Simulation summary

With r2SCAN on HSE06 geometries, we obtain for the point defect Ir(Si) in 4H-silicon carbide (P63mc) (4H polytype, charge -1, spin 1, on the hexagonal site of Si, about Cs symmetry, nucleus: Si with 4 C at 1.84 to 1.89 Å, 3.12 Å from the atom with the most spin) (remark: the ground state is unsure) a site spin magnetisation (Voronoi-cell integration) of 0.023 electrons. With PBEsol (partly with r2SCAN force constants) + T-matrix and Boltzmann transport, we obtain for the point defect Al(i) in wurtzite gallium nitride ([defect] = 1×10²⁰ cm⁻³, q = +1, ignoring scattering from mobile carriers) (remark: the same calculation in r2SCAN missed its lab check on dopants that give free carriers; the defect's scattering is probably a little low; rough, as an atom is too loosely held to be harmonic) a κ_L (⊥ c, 300 K) of 82.3 W m⁻¹ K⁻¹ and a κ_ph(300 K) along c of 81.4 W m⁻¹ K⁻¹.